{"formula": "Nb2 S1 Se1 Te2", "sg": "#156", "case": "P3m1 chemical order, 10% hetero-pairs", "xc": "optPBE-vdW", "remark": "doubtful: it includes the strain energy of another functional's geometry", "energy measured from that of the P3m1 ordering with an unlike-pair fraction of 0% [meV atom⁻¹]": -2.548}
{"formula": "Rb2SnPbAsBi", "sg": "Cm", "xc": "r2SCAN meta-GGA", "energy measured from that of the P3m1 ordering with an unlike-pair fraction of 0% [meV atom⁻¹]": 3.909}
{"formula": "W3S2Se2Te2", "sg": "P3m1", "case": "P3m1 order with 4% unlike pairs", "xc": "HSE06+D3(BJ)", "remark": "doubtful: it includes the strain energy of another functional's geometry", "energy measured from that of the P3m1 ordering with an unlike-pair fraction of 0% [meV atom⁻¹]": -3.265}
{"formula": "WMo2S2Se2Te2", "sg": "P3m1", "case": "P3m1 order with 4% unlike pairs", "xc": "rVV10", "remark": "doubtful: a label or description may not fit the structure that was computed", "energy measured from that of the P3m1 ordering with an unlike-pair fraction of 0% [meV atom⁻¹]": -1.225}
{"formula": "C6 Si2 V3 W1", "sg": "#156", "case": "P3m1 chemical order, 8% hetero-pairs", "xc": "rMS-RPBEl", "remark": "doubtful: it includes the strain energy of another functional's geometry", "energy measured from that of the P3m1 ordering with an unlike-pair fraction of 0% [meV atom⁻¹]": -0.644}
{"formula": "S2 Se4 Ta1 Te2 W3", "sg": "#156", "case": "P3m1 chemical order, 8% hetero-pairs", "xc": "MACE-MPA-0 (machine-learned potential)", "remark": "doubtful: it includes the strain energy of another functional's geometry", "energy measured from that of the P3m1 ordering with an unlike-pair fraction of 0% [meV atom⁻¹]": -0.561}